Relaxed structures from a DFT study of interstitial Ni at the As core of the Frank partial of vacancy type in GaAs (F-43m)

They can include metastable forms and reference structures, such as a clean host or a free molecule. Learned potentials proposed many of the starting structures, and made any amorphous part.

The defect in the dipole's cell (As308Ga308Ni, charge -1, net moment 1 μB), relaxed in r2SCAN:
617
Lattice="21.3215 -21.2769 -1.8854 20.0624 21.2769 1.9412 0 0 16.0337" pbc="T T T"
As 23.972 -11.879 0.049
Ga 26.291 -11.044 0.03
As 26.295 -8.585 0.034
Ga 28.542 -7.618 0.009
As 33.072 -7.46 0.034
Ga 7.875 -6.621 0.043
As 28.517 -5.209 0.023
Ga 24.012 -4.545 0.042
As 7.926 -4.156 0.041
Ga 30.559 -3.883 0.036
Ga 10.284 -3.555 0.005
Ga 3.366 -2.954 0.025
As 24.107 -2.111 0.042
Ga 29.546 -1.7 0.035
Ga 26.368 -1.224 0.024
As 3.518 -0.471 0.026
As 37.707 -0.358 0.049
Ga 8.378 0.187 0.049
As 19.106 -18.346 0.089
Ga 21.495 -17.585 0.092
As 21.585 -15.121 0.07
Ga 23.944 -14.343 0.058
Ga 16.947 -14.101 0.074
As 17.003 -11.637 0.067
Ga 19.349 -10.95 0.063
Ga 12.429 -10.381 0.064
As 19.383 -8.5 0.061
As 12.439 -7.923 0.063
Ga 21.704 -7.755 0.052
Ga 14.81 -7.379 0.054
Ga 35.275 -6.267 0.053
As 21.712 -5.31 0.053
As 14.837 -4.949 0.054
Ga 17.183 -4.323 0.063
As 35.281 -3.739 0.051
Ga 37.639 -2.855 0.055
As 17.224 -1.905 0.073
Ga 19.543 -1.174 0.062
Ga 12.659 -0.607 0.193
Ga 14.956 2.116 0.23
As 12.612 1.75 0.904
Ga 9.475 7.561 1.79
As 7.358 6.185 1.945
As 14.093 7.649 1.928
As 9.535 10.022 1.879
Ga 11.687 11.326 1.914
Ga 27.46 -14.292 2.04
As 27.475 -11.789 2.043
Ga 29.689 -10.628 2.018
As 29.764 -8.164 2.033
Ga 25.155 -7.768 2.04
Ga 31.895 -6.789 2.042
As 25.157 -5.317 2.042
Ga 27.415 -4.388 2.027
As 31.891 -4.278 2.041
As 4.502 -3.836 2.035
Ga 6.89 -3.159 2.04
Ga 34.055 -2.939 2.047
As 27.734 -1.957 2.03
Ga 22.991 -1.249 2.046
As 34.062 -0.309 2.039
Ga 4.788 0.314 2.036
Ga 38.954 0.45 2.047
Ga 31.873 0.993 2.029
As 22.991 1.179 2.047
Ga 25.298 1.955 2.034
As 4.966 2.816 2.014
As 32.156 3.476 2.02
Ga 7.378 3.607 2.024
Ga 34.541 4.03 2.022
As 25.303 4.362 2.024
As 18.541 4.523 2.047
Ga 27.648 4.932 2.02
Ga 20.827 5.304 2.028
As 34.652 6.517 2.01
As 27.727 7.366 2.004
As 20.849 7.744 1.994
Ga 30.106 7.872 2.005
Ga 23.162 8.485 1.997
Ga 16.337 8.579 1.965
As 30.126 10.329 1.995
As 23.193 10.928 1.982
As 16.309 11.022 1.952
Ga 25.533 11.614 1.987
Ga 18.615 11.865 1.965
As 25.571 14.061 1.976
As 18.641 14.321 1.955
Ga 20.983 15.106 1.964
As 21.052 17.565 1.957
As 22.676 -18.409 2.104
Ga 17.936 -17.493 2.091
As 25.118 -15.149 2.069
As 18.064 -15.015 2.077
Ga 20.426 -14.28 2.075
As 20.483 -11.817 2.065
As 13.547 -11.329 2.058
Ga 22.819 -11.047 2.055
Ga 15.9 -10.713 2.069
As 22.846 -8.589 2.052
As 15.923 -8.264 2.067
As 8.966 -7.562 2.053
Ga 18.27 -7.621 2.063
Ga 11.319 -6.964 2.06
As 18.295 -5.184 2.066
As 11.332 -4.495 2.073
Ga 20.608 -4.453 2.058
Ga 13.734 -4.114 2.073
As 20.683 -2.017 2.056
As 13.741 -1.72 2.115
Ga 16.103 -1.081 2.093
As 7.118 -0.646 2.061
As 16.263 1.313 2.103
Ga 18.525 2.093 2.068
Ga 13.995 5.253 2.13
As 11.572 4.737 2.542
As 12.75 1.497 3.41
As 10.85 6.877 3.669
Ga 12.897 8.272 3.91
As 12.893 10.706 3.926
As 15.15 14.246 3.945
As 17.505 17.596 3.948
As 19.973 20.875 3.941
Ga 26.277 -11.04 4.047
As 26.285 -8.58 4.048
As 12.457 -7.946 4.037
Ga 28.518 -7.585 4.03
As 33.076 -7.473 4.044
As 28.502 -5.186 4.04
Ga 24.017 -4.547 4.048
Ga 30.557 -3.88 4.043
As 35.28 -3.74 4.049
Ga 3.352 -2.962 4.03
As 24.11 -2.112 4.049
Ga 29.545 -1.698 4.02
Ga 26.372 -1.229 4.043
As 3.477 -0.477 4.007
As 37.704 -0.357 4.047
Ga 1.148 0.394 3.999
As 30.534 0.5 4.039
Ga 35.356 0.512 4.032
As 26.401 1.151 4.047
Ga 15.047 2.107 4.042
As 35.616 3.043 4.029
Ga 3.749 3.648 3.998
As 28.737 4.12 4.043
As 21.918 4.453 4.039
Ga 31.124 4.483 4.037
Ga 24.223 5.195 4.044
Ga 17.432 5.343 4.05
As 31.212 6.941 4.015
Ga 33.575 7.487 4.013
As 24.274 7.624 4.002
As 17.44 7.777 3.989
Ga 26.613 8.281 3.987
Ga 19.736 8.585 3.999
As 26.645 10.714 3.985
As 19.75 11.033 3.976
Ga 29.019 11.258 3.998
Ga 15.132 11.767 3.954
Ga 22.077 11.798 3.983
As 22.122 14.253 3.973
Ga 24.477 14.971 3.982
Ga 17.469 15.127 3.956
Ga 19.876 18.398 3.955
As 19.101 -18.346 4.101
Ga 21.49 -17.584 4.106
As 21.579 -15.121 4.084
Ga 23.936 -14.342 4.075
Ga 16.946 -14.109 4.078
As 23.962 -11.877 4.063
As 17.005 -11.645 4.068
Ga 19.351 -10.953 4.068
Ga 12.442 -10.395 4.054
As 19.386 -8.503 4.063
Ga 21.708 -7.758 4.057
Ga 14.82 -7.372 4.082
Ga 7.864 -6.632 4.058
Ga 35.276 -6.268 4.058
As 21.718 -5.312 4.057
As 14.848 -4.938 4.095
Ga 17.196 -4.329 4.077
As 7.904 -4.162 4.065
Ga 37.637 -2.854 4.061
As 17.262 -1.91 4.076
Ga 19.569 -1.169 4.062
As 19.566 1.262 4.098
Ga 21.863 2.018 4.054
As 8.554 2.607 4.053
As 15.172 4.501 4.093
Ga 10.277 -3.642 4.17
Ga 12.708 -0.791 4.155
Ga 8.238 0.1 4.159
Ga 11.028 3.089 4.265
As 10.35 -1.228 4.829
Ga 28.615 1.83 4.8
Ga 9.56 7.319 5.793
As 9.6 9.871 5.836
As 7.348 6.141 5.905
As 13.995 7.519 5.944
Ga 11.686 11.305 5.928
As 27.489 -11.805 6.038
Ga 29.718 -10.672 5.961
As 29.776 -8.192 6.007
Ga 31.893 -6.786 6.04
Ga 27.412 -4.379 6.048
As 31.891 -4.272 6.048
As 4.471 -3.85 6.043
As 27.749 -1.951 6.046
As 34.126 -0.339 6.048
Ga 4.656 0.333 6.03
Ga 31.935 0.872 6.039
Ga 25.226 1.914 6.041
As 4.949 2.817 6.003
As 32.153 3.413 6.029
Ga 7.379 3.588 6.027
Ga 34.527 4.02 6.031
As 25.345 4.343 6.03
Ga 27.673 5.065 6.026
Ga 20.809 5.291 6.044
As 34.651 6.507 6.018
As 27.712 7.461 6.012
As 20.859 7.733 6
Ga 30.108 7.888 6.014
Ga 16.25 8.511 5.984
Ga 23.17 8.483 6.004
As 30.135 10.339 6.005
As 23.191 10.923 5.99
As 16.284 10.975 5.964
Ga 25.535 11.589 5.996
Ga 18.592 11.84 5.976
As 25.566 14.041 5.989
As 18.628 14.303 5.964
Ga 20.97 15.094 5.973
As 21.04 17.556 5.964
As 22.684 -18.408 6.113
Ga 17.933 -17.491 6.102
As 25.134 -15.148 6.074
As 18.059 -15.012 6.088
Ga 20.42 -14.278 6.086
Ga 27.494 -14.314 6.05
As 20.479 -11.815 6.076
As 13.546 -11.331 6.065
Ga 22.813 -11.044 6.068
Ga 15.904 -10.736 6.074
As 22.843 -8.585 6.064
As 15.936 -8.294 6.069
Ga 25.151 -7.762 6.053
As 8.977 -7.571 6.062
Ga 18.277 -7.633 6.07
Ga 11.365 -7.095 6.064
As 25.154 -5.312 6.055
As 18.306 -5.2 6.072
As 11.416 -4.67 6.073
Ga 20.615 -4.463 6.064
Ga 13.751 -4.014 6.1
Ga 6.843 -3.17 6.07
Ga 34.071 -2.954 6.055
As 20.682 -2.029 6.065
Ga 22.987 -1.26 6.055
Ga 16.205 -1.039 6.092
As 6.915 -0.641 6.091
Ga 38.943 0.45 6.056
As 22.95 1.167 6.054
As 16.059 1.364 6.148
Ga 18.39 2.104 6.087
As 18.51 4.532 6.074
Ga 13.896 5.069 6.08
As 13.854 -1.569 6.162
As 12.111 3.426 6.397
Ga 28.615 1.831 7.273
As 10.376 -1.202 7.369
As 10.707 6.852 7.849
Ga 12.828 8.193 7.94
As 12.875 10.657 7.938
As 19.966 20.877 7.95
Ga 26.29 -11.043 8.047
Ga 28.541 -7.617 8.026
As 28.515 -5.208 8.041
Ga 10.294 -3.638 7.988
Ga 3.346 -2.958 8.045
Ga 26.37 -1.224 8.042
As 3.45 -0.472 8.037
Ga 8.299 0.177 7.996
Ga 1.131 0.396 8.021
As 30.534 0.5 8.038
As 26.403 1.156 8.036
As 35.614 3.043 8.037
Ga 3.765 3.652 8.007
As 28.736 4.125 8.013
As 21.926 4.45 8.042
Ga 31.125 4.482 8.018
Ga 24.228 5.193 8.017
As 31.212 6.939 8.016
Ga 33.575 7.486 8.018
As 24.272 7.623 8.014
As 17.448 7.774 7.984
Ga 26.611 8.276 8.033
Ga 19.741 8.58 7.994
As 26.642 10.708 8.012
As 19.75 11.028 7.982
Ga 29.015 11.252 8.01
Ga 15.11 11.751 7.959
Ga 22.074 11.792 7.991
As 15.141 14.238 7.953
As 22.113 14.246 7.981
Ga 24.464 14.96 7.988
Ga 17.462 15.123 7.964
As 17.499 17.594 7.956
Ga 19.871 18.398 7.964
As 19.103 -18.345 8.108
Ga 21.492 -17.583 8.112
As 21.583 -15.119 8.089
Ga 23.943 -14.341 8.079
Ga 16.947 -14.103 8.093
As 23.971 -11.877 8.067
As 17.004 -11.639 8.086
Ga 19.35 -10.951 8.081
Ga 12.44 -10.423 8.079
As 26.294 -8.584 8.051
As 19.384 -8.502 8.079
As 12.465 -7.981 8.076
Ga 21.705 -7.755 8.07
As 33.071 -7.46 8.051
Ga 14.827 -7.399 8.067
Ga 7.872 -6.632 8.065
Ga 35.274 -6.267 8.07
As 21.714 -5.31 8.072
As 14.867 -4.971 8.066
Ga 24.013 -4.544 8.06
Ga 17.207 -4.336 8.076
As 7.919 -4.164 8.062
Ga 30.558 -3.883 8.053
As 35.279 -3.739 8.068
Ga 37.637 -2.854 8.073
As 24.109 -2.11 8.06
As 17.277 -1.918 8.092
Ga 29.546 -1.7 8.051
Ga 19.581 -1.176 8.079
As 37.704 -0.358 8.068
Ga 35.357 0.511 8.062
As 19.575 1.256 8.058
Ga 21.869 2.016 8.059
As 8.582 2.807 8.055
As 15.113 4.51 8.121
Ga 17.386 5.342 8.083
Ga 12.704 -0.617 8.15
Ga 10.727 4.337 8.173
Ga 14.949 2.104 8.252
As 12.601 1.719 8.928
Ga 9.473 7.56 9.806
As 14.093 7.649 9.944
As 9.535 10.022 9.896
Ga 11.686 11.327 9.932
Ga 29.689 -10.628 10.035
As 29.763 -8.163 10.05
Ga 11.34 -7.016 10.049
As 11.364 -4.57 10.038
Ga 27.414 -4.388 10.046
As 4.498 -3.836 10.046
As 27.733 -1.956 10.05
As 7.05 -0.623 10.034
Ga 4.743 0.32 10.011
Ga 31.874 0.993 10.047
As 4.958 2.819 10.024
As 32.156 3.476 10.038
Ga 7.378 3.6 10.044
Ga 34.541 4.029 10.04
As 25.302 4.36 10.041
Ga 27.647 4.929 10.037
Ga 20.827 5.303 10.045
As 7.357 6.181 9.956
As 34.652 6.515 10.028
As 27.725 7.361 10.021
As 20.847 7.742 10.011
Ga 30.104 7.865 10.023
Ga 23.161 8.482 10.014
Ga 16.337 8.578 9.982
As 30.128 10.32 10.014
As 23.19 10.924 9.999
As 16.308 11.021 9.968
Ga 25.53 11.609 10.005
Ga 18.613 11.862 9.982
As 25.568 14.054 9.994
As 18.636 14.318 9.972
Ga 20.976 15.102 9.983
As 21.038 17.561 9.974
As 22.68 -18.41 10.12
Ga 17.937 -17.493 10.111
As 25.12 -15.15 10.087
As 18.063 -15.014 10.097
Ga 20.426 -14.28 10.095
Ga 27.463 -14.294 10.056
As 20.482 -11.816 10.085
As 27.475 -11.79 10.059
As 13.55 -11.338 10.086
Ga 22.818 -11.047 10.074
Ga 15.901 -10.716 10.089
As 22.845 -8.589 10.072
As 15.927 -8.267 10.09
Ga 25.154 -7.768 10.058
As 8.971 -7.567 10.07
Ga 18.273 -7.623 10.083
Ga 31.895 -6.789 10.059
As 25.155 -5.317 10.061
As 18.299 -5.187 10.09
Ga 20.611 -4.455 10.079
As 31.89 -4.277 10.059
Ga 13.752 -4.123 10.067
Ga 6.881 -3.142 10.056
Ga 34.055 -2.938 10.065
As 20.691 -2.018 10.085
As 13.785 -1.73 10.091
Ga 22.997 -1.25 10.069
Ga 16.134 -1.091 10.088
As 34.063 -0.308 10.058
Ga 38.95 0.451 10.07
As 22.992 1.178 10.065
As 16.266 1.306 10.119
Ga 25.298 1.954 10.051
Ga 18.526 2.091 10.084
As 18.542 4.521 10.063
Ga 13.995 5.253 10.146
As 11.575 4.733 10.559
As 10.307 -1.186 11.02
As 12.755 1.472 11.439
As 10.849 6.873 11.683
Ga 12.896 8.27 11.926
As 12.892 10.705 11.943
Ga 28.518 -7.585 12.047
Ga 10.298 -3.558 12.043
Ga 3.359 -2.957 12.047
Ga 29.545 -1.698 12.035
As 3.497 -0.474 12.025
Ga 1.163 0.392 12.022
As 35.616 3.045 12.049
Ga 3.754 3.646 12.015
As 31.212 6.939 12.034
Ga 33.577 7.482 12.035
As 24.273 7.623 12.019
As 17.44 7.775 12.006
Ga 26.612 8.279 12.004
Ga 19.735 8.584 12.017
As 26.643 10.711 12.002
As 19.75 11.032 11.993
Ga 29.017 11.255 12.015
Ga 15.131 11.766 11.971
Ga 22.076 11.797 12.001
As 15.149 14.245 11.962
As 22.12 14.252 11.989
Ga 24.474 14.972 11.998
Ga 17.467 15.126 11.974
As 17.502 17.596 11.966
Ga 19.872 18.398 11.976
As 19.965 20.876 11.969
As 19.106 -18.346 12.119
Ga 21.496 -17.587 12.124
As 21.583 -15.123 12.102
Ga 23.94 -14.345 12.093
Ga 16.945 -14.107 12.098
As 23.964 -11.879 12.081
As 17.003 -11.642 12.091
Ga 19.349 -10.951 12.089
Ga 26.278 -11.042 12.064
Ga 12.441 -10.388 12.078
As 26.286 -8.582 12.065
As 19.383 -8.501 12.087
As 12.454 -7.939 12.062
Ga 21.706 -7.757 12.077
As 33.077 -7.473 12.061
Ga 14.815 -7.364 12.099
Ga 7.876 -6.612 12.073
Ga 35.276 -6.268 12.076
As 21.715 -5.312 12.08
As 28.503 -5.186 12.057
As 14.836 -4.929 12.115
Ga 24.016 -4.547 12.068
Ga 17.185 -4.327 12.095
As 7.924 -4.14 12.072
Ga 30.557 -3.88 12.061
As 35.281 -3.74 12.067
Ga 37.638 -2.853 12.081
As 24.108 -2.113 12.074
As 17.249 -1.909 12.098
Ga 19.559 -1.17 12.085
Ga 26.371 -1.23 12.064
Ga 12.614 -0.857 12.092
As 37.706 -0.357 12.071
Ga 8.338 0.08 12.082
As 30.534 0.5 12.056
Ga 35.358 0.513 12.054
As 26.4 1.151 12.065
As 19.564 1.262 12.114
Ga 21.861 2.017 12.07
Ga 15.046 2.1 12.057
As 8.552 2.607 12.059
As 28.737 4.119 12.061
As 15.173 4.496 12.105
As 21.917 4.451 12.056
Ga 31.124 4.481 12.055
Ga 24.222 5.193 12.061
Ga 17.431 5.341 12.066
Ga 11.026 3.074 12.271
Ga 28.614 1.829 12.818
Ni 10.283 -1.28 13.218
Ga 9.561 7.319 13.81
As 7.352 6.141 13.921
As 9.601 9.871 13.852
Ga 11.686 11.304 13.945
Ga 29.719 -10.672 13.977
As 29.777 -8.192 14.023
Ga 4.739 0.314 14.033
As 4.964 2.811 14.015
As 32.153 3.413 14.047
Ga 7.387 3.587 14.036
As 25.344 4.343 14.047
Ga 27.673 5.065 14.043
As 34.65 6.508 14.042
As 13.995 7.518 13.959
As 27.712 7.462 14.029
As 20.861 7.734 14.017
Ga 30.108 7.89 14.031
Ga 16.25 8.511 14
Ga 23.172 8.486 14.021
As 30.135 10.341 14.022
As 23.195 10.928 14.007
As 16.284 10.976 13.981
Ga 25.54 11.597 14.012
Ga 18.593 11.842 13.993
As 25.576 14.051 14.002
As 18.629 14.304 13.981
Ga 20.973 15.097 13.99
As 21.045 17.558 13.98
As 22.695 -18.41 14.13
Ga 17.935 -17.492 14.118
As 25.14 -15.155 14.091
As 18.061 -15.012 14.105
Ga 20.422 -14.279 14.102
Ga 27.498 -14.316 14.066
As 20.48 -11.815 14.093
As 27.491 -11.807 14.055
As 13.54 -11.316 14.093
Ga 22.814 -11.044 14.085
Ga 15.899 -10.726 14.094
As 22.843 -8.586 14.082
As 15.926 -8.283 14.092
Ga 25.152 -7.764 14.07
As 8.982 -7.556 14.075
Ga 18.269 -7.627 14.091
Ga 11.357 -7.014 14.066
Ga 31.894 -6.787 14.057
As 25.155 -5.313 14.073
As 18.292 -5.193 14.095
As 11.37 -4.573 14.058
Ga 20.604 -4.461 14.084
Ga 27.413 -4.38 14.065
As 31.892 -4.273 14.064
Ga 13.72 -3.992 14.115
As 4.496 -3.835 14.055
Ga 6.876 -3.139 14.082
Ga 34.072 -2.954 14.072
As 20.667 -2.027 14.09
As 27.75 -1.951 14.065
Ga 22.976 -1.26 14.076
Ga 16.131 -1.044 14.091
As 7.033 -0.624 14.095
As 34.125 -0.339 14.066
Ga 38.957 0.45 14.078
Ga 31.934 0.873 14.057
As 22.947 1.167 14.071
Ga 25.224 1.914 14.059
Ga 18.384 2.102 14.103
Ga 34.526 4.021 14.051
As 18.509 4.531 14.09
Ga 13.899 5.068 14.093
Ga 20.808 5.291 14.061
As 13.761 -1.549 14.167
As 16.054 1.362 14.163
As 12.109 3.433 14.405
Ga 28.614 1.832 15.291
As 10.38 -1.148 15.548
As 10.707 6.85 15.866
Ga 1.177 0.392 16.042
Ga 3.777 3.642 16.019
As 28.736 4.126 16.03
Ga 31.125 4.484 16.035
Ga 24.227 5.194 16.033
As 31.212 6.941 16.034
Ga 33.572 7.497 16.04
As 24.274 7.625 16.031
As 17.451 7.78 16.001
Ga 12.829 8.191 15.956
Ga 26.613 8.282 16.049
Ga 19.744 8.585 16.01
As 12.876 10.656 15.955
As 26.646 10.716 16.027
As 19.754 11.033 15.998
Ga 29.018 11.265 16.023
Ga 15.111 11.751 15.976
Ga 22.079 11.799 16.007
As 15.143 14.239 15.97
As 22.122 14.253 15.996
Ga 24.474 14.974 16.001
Ga 17.464 15.124 15.981
As 17.505 17.596 15.973
Ga 19.88 18.399 15.982
As 19.987 20.877 15.976
As 30.532 0.5 16.055
Ga 35.358 0.511 16.078
As 26.402 1.156 16.053
As 19.569 1.257 16.075
Ga 21.865 2.015 16.076
As 8.587 2.82 16.078
As 35.616 3.042 16.055
As 15.118 4.52 16.137
As 21.925 4.45 16.059
Ga 17.39 5.349 16.099
Ga 10.723 4.334 16.187
